First-principles data

LAK on r²SCAN geometries predicts that an O atom (bonded to 2 In and 1 Ga; 3.39 Å from the defect) at interstitial H (charge -1; as H on metal; nearest metals Zn at 1.7 Å, Ga at 1.8 Å, Ga at 3.0 Å, Zn at 3.3 Å and Ga at 3.3 Å) in InGaZnO<sub>4</sub> (amorphous, quench rate = 3 K/ps) (remark: such values missed their lab check; a learned potential made the glass; usually not the lowest form at this charge; includes a lasting rearrangement of the glass) has a quadrupole coupling C_Q of ¹⁷O of 3.43 MHz.